ωB97M-V//r²SCAN+rVV10 gives hexafluoroacetylacetone (enol) adsorbed on hydroxylated monoclinic ZrO2(-111), with 4.5 bridging OH per nm² (coverage 0.75 per nm², reacted: split into C5HO2F6 (on Zr) and H (on O), 1 O-H bond opened) (remark: not checked against measurements; other products may be lower) a reactive adsorption energy from the gas (negative if exothermic) of -2.18 eV. r²SCAN molecular dynamics predicts that the recoil ejection of SiF2 from the surface of Si(100)(2×1) with H–Si–Si–H dimers after taking up 1.7 × 10¹⁴ HF/cm² (COM kick to SiF2 along the outward normal, E_recoil = 5.86 eV, 2 Si-Si bonds to slab, group's Si at depth 1.38 Å from topmost atom, A_cell = 1.18 nm², T = 0 K, one run) has a force pulling the SiF2 back (at 13.3 fs) of 2.89 eV/Å, a force pulling the SiF2 back (at 26.8 fs) of 3.44 eV/Å, a force pulling the SiF2 back (at 46.3 fs) of 3.23 eV/Å, a force pulling the SiF2 back (at 77.8 fs) of 1.44 eV/Å, a force pulling the SiF2 back (at 136.3 fs) of -0.07 eV/Å and a force pulling the SiF2 back (at 200.8 fs) of 0.05 eV/Å. HSE06 ΔSCF on r²SCAN geometries gives an O atom (of a hydroxyl; neighbours Zn at 2.03 Å (which has 4 O), Ga at 2.08 Å (5 O), In at 2.51 Å (5 O); H at 0.978 Å; 0.98 Å from the defect) at interstitial H (charge -1; as a hydroxyl; nearest metals Zn at 2.4 Å, Ga at 2.5 Å, Zn at 2.6 Å, In at 2.8 Å and In at 3.0 Å) in non-crystalline In–Ga–Zn oxide with [In]:[Ga]:[Zn] = 5:1:6 (remark: a learned potential made the glass; it may ionize in a larger cell; metals trap two of the electrons, and in HSE06 such forms are almost never as stable as charge +1; without the cell's charged background, about 0.2 eV higher per unit of positive charge) a core-level O 1s binding-energy shift (relative to its element's mean in the defect-free film) of 1.22 eV. r²SCAN+rVV10 predicts that GaMe3 adsorbed on β-Si3N4(0001) with 6.0 OH and 6.0 NH per nm² (undissociated, 0.67 molecules/nm²) (remark: the surface is metastable, as it has a lower form) has a shortest bond from adsorbate Ga to surface O of 2.20 Å and a largest change in Ga-C bond length on adsorption of 0.025 Å. RPBE on r²SCAN geometries gives the coherent twin boundary on (10-11) in Cd (space group P63/mmc) (after sliding sideways from the ideal structure) (remark: not checked against measurements; the crystal is soft or unstable, so it depends on the cell's height) a fault energy of 68.1 mJ/m². B2GP-PLYP-D3(BJ)//ωB97X-D3(BJ) predicts that the gas-phase dissociative electron attachment e⁻ + CH2FCl → CHFCl + H⁻ (remark: not checked against measurements) has a thermochemical threshold energy at 0 K of 3.59 eV. LAK with a full core hole on r²SCAN geometries predicts that an O atom (neighbours Zn at 1.99 Å (which has 4 O), Zn at 2.00 Å (4 O), Ga at 2.06 Å (5 O), In at 2.25 Å (5 O); 2.3 Å from the defect) at an O vacancy (charge +2; the missing O was bonded to 1 In, 1 Ga and 2 Zn; nearest metals Zn at 1.8 Å, Zn at 1.8 Å, Ga at 2.7 Å, In at 3.0 Å and Zn at 3.0 Å) in amorphous InGaZnO4 cooled from the melt at 3 K/ps (remark: such values missed their lab check; a learned potential made the glass; includes a lasting rearrangement of the glass) has a shift of the onset of the O K-edge absorption (relative to the same atom without the defect) of -0.17 eV and a shift of the centroid of the O K-edge absorption (relative to the same atom without the defect) of -0.24 eV. transition-state theory on r²SCAN+rVV10 gives the reaction RuO4 → RuO3* + O* at a full inhibitor layer of butanal (bound by butanal → C4H7O* + ½ H2; 5.6 per nm²) on bare TiN(100) (1.78 nm² cell, gas at 10 Pa) (remark: not checked against measurements; a higher saddle may lie on the way; each molecule is taken to wait as the bound ion; from a constrained structure, not a true saddle; its electronic state is in doubt; the adsorbed precursor is ionized, so this holds only at about one per cell; the inhibitors move aside, over an unknown barrier; the top may be a constrained point on the way into the layer; with estimated vibrations) a Arrhenius activation energy of the reaction from the adsorbed state (250 °C) of 0.81 eV, a log10 of the prefactor of the reaction from the adsorbed state in s⁻¹ (250 °C) of 12.1 and a log10 of the rate constant of the reaction from the adsorbed state in s⁻¹ (250 °C) of 4.2. scalar-relativistic r²SCAN gives an isolated pair of neutral Ne and Se atoms (lowest electronic state found, positive if the Se end is positive) a dipole moment (0.15 Å apart) of 0.16 D, a dipole moment (0.2 Å apart) of -0.22 D, a dipole moment (0.25 Å apart) of -4.82 D, a dipole moment (0.3 Å apart) of -3.68 D, a dipole moment (0.35 Å apart) of -2.06 D and a dipole moment (0.4 Å apart) of -0.46 D. RPBE gives pseudomorphic Ir on Fe(100) (remark: the same calculation in r2SCAN+rVV10 missed its lab check on wetting) an energy per atom to add monolayer 1 from the unstrained bulk metal (negative if it wets) of -0.04 eV, an energy per atom to add monolayer 2 from the unstrained bulk metal of 0.39 eV, an energy per atom to add monolayer 3 from the unstrained bulk metal of -0.04 eV, a change in surface energy from the first monolayer, against the bulk metal of -0.07 J/m², a binding energy per atom of the first monolayer against free atoms (positive if bound) of 6.57 eV and an energy per atom to bury the first monolayer under the substrate's top layer of -0.04 eV. PBEsol on r²SCAN geometries gives Rh_i in amorphous Ta50N32O18 (optimized from starting points in the largest free-volume pockets, avg. over sites) (remark: the same calculation in r2SCAN missed its lab check; a learned potential made the glass; the glass settled further at some sites; other atoms move most in some hops; single hops understate the barrier to diffusion) a barrier of the easiest single hop of 1.83 eV and a solution energy at the easiest hop's saddle (against bulk Rh) of 1.70 eV. r²SCAN gives a nitrogen atom occupying a silicon lattice site in α-MoSi2 (space group I4/mmm, #139) (remark: not checked against measurements) a relaxation volume of -2.0 Å³, a slope of the formation energy with tensile biaxial strain in the (001) plane of 234 meV/% and a slope of the formation energy with tensile strain under uniaxial stress along [100] of 89 meV/%. B2GP-PLYP-D3(BJ)//ωB97X-D3(BJ) predicts that the gas-phase dissociative electron attachment e⁻ + Cu(OMe)2 → Cu(OMe)⁻ + OCH3 (remark: not checked against measurements; the double hybrid and the other functionals disagree) has a thermochemical threshold energy at 0 K of 0.81 eV. ωB97X-D3(BJ) gives gaseous PH(iPr)⁻ (singlet, anion of: hydrido(isopropyl)phosphorus) a zero-point energy of 2.748 eV. r²SCAN+rVV10 gives the reaction Mg* + 2 Cl* + H2O(g) → Mg vacancy + MgCl(OH)(g) + HCl(g) at a top Mg atom (originally bonded to 5 Cl) on MgCl2 (10-14) surface (cell area 1.56 nm²) (remark: this method missed its lab check on which materials etch) an overall reaction energy per atom removed of 4.24 eV. r²SCAN-D4//PBE0-D3(BJ) gives the gas-phase reaction GeCl2(NMe2)2 → GeCl(NMe2)2 + Cl a bond dissociation enthalpy at 298 K of 378.8 kJ/mol. PBEsol ΔSCF on r²SCAN+rVV10 geometries predicts that a surface Rh atom (bonded to H and 9 Rh, and to B of the adsorbate; 0.1 Å above the adsorbate-free surface's top heavy atom; one of 2 alike) beside reacted B2H6 (split into B2H5 (on Rh) and H (on Rh)) on adsorbate-free Rh(111) (coverage 1.01 × 10¹⁴ cm⁻²) (remark: its lab check passed, but had no case like this; other products may be lower) has a core-level Rh 3d5/2 binding energy (from the Fermi level, calibrated to one measured line) of 307.26 eV and a core-level Rh 3d5/2 binding-energy shift (relative to the substrate's own line) of 0.04 eV. CCSD(T)//ωB97X-D3(BJ) predicts that the dissociation of an isolated CoClBr molecule into CoBr and Cl⁻ upon capture of a free electron (remark: not checked against measurements) has a thermochemical threshold energy at 0 K of 0.76 eV. ωB97M-V without VV10//ωB97X-D3(BJ) gives gaseous Se(SiH3)Cl (name: chloro(silyl)selenium) a dipole moment of 1.75 D. harmonic transition-state theory on optB88-vdW//rev-vdW-DF2 gives the surface reaction BBB_ads → B2_ads + B_ads on RhAl(110), Al/Rh termination (remark: the same calculation in rev-vdW-DF2 missed its lab check on barriers; the barrier may be too low, as DFT didn't follow the whole path) a log10 of the forward rate constant in s⁻¹ (200 °C) of -0.3, a log10 of the forward rate constant in s⁻¹ (300 °C) of 2.0, a log10 of the forward rate constant in s⁻¹ (400 °C) of 3.6 and a log10 of the backward rate constant in s⁻¹ (300 °C, per site at unit coverages) of 6.7. scalar-relativistic PBE0 gives an isolated pair of neutral N and Ru atoms (lowest electronic state found, head-on collision, by centre-of-mass energy) (remark: not checked against measurements) a distance of closest approach (at 1 eV) of 1.243 Å, a distance of closest approach (at 3 eV) of 1.206 Å, a distance of closest approach (at 10 eV) of 1.118 Å, a distance of closest approach (at 30 eV) of 0.985 Å, a distance of closest approach (at 100 eV) of 0.803 Å and a distance of closest approach (at 300 eV) of 0.626 Å. PBEsol ΔSCF on r²SCAN+rVV10 geometries predicts that a surface Ni atom (bonded to H and 4 Si; 0.1 Å above the adsorbate-free surface's top heavy atom; one of 2 alike) beside reacted SiH(NMe2)3 (split into C6H18N3Si (on Si) and H (on Ni)) on bare, unpassivated NiSi(010) (space group No. 62, Pnma setting, b shortest) (coverage 0.89 × 10¹⁴ cm⁻²) (remark: its lab check passed, but had no case like this; the thin slab distorts; the surface is metastable, as it has a lower form; other products may be lower) has a core-level Ni 2p3/2 binding-energy shift (relative to the substrate's own line) of -0.61 eV. B2GP-PLYP-D3(BJ)//ωB97X-D3(BJ) gives the appearance of Sc⁺ from gas-phase ScF under electron impact (co-products: F + 2 e⁻) (remark: not checked against measurements) a thermochemical threshold energy at 0 K of 12.59 eV. PBE0-D3(BJ) predicts that the gas-phase reaction La(nacnac)3 → La(nacnac)2 + nacnac (nacnac: N,N'-dimethyl-2,4-pentanediiminato) has a La-N distance to the leaving ligand in the reactant of 2.527 Å, a total Wiberg-Mayer bond order to the leaving ligand of 0.88, a Bader charge on the leaving ligand in the reactant of -0.74 e and an electronic dissociation energy to unrelaxed fragments of 502 kJ/mol.